Computed values

Within r2SCAN meta-GGA, interstitial F at the metastable form of the coincidence interface of C54 TiSi2(001) with N-terminated wurtzite AlN(000-1) (most stable site, one solute atom per 0.79 nm², matched at 4:9 surface cells, rotated by 0.1°, AlN strained by 2.5% and 1.9%, with a the shortest axis and c the longest) (remark: an idealized interface, with no sites tried inside the AlN; the clean interface may be only metastable) is found to have a Voronoi volume V_V of solute F of 13.9 Å^3.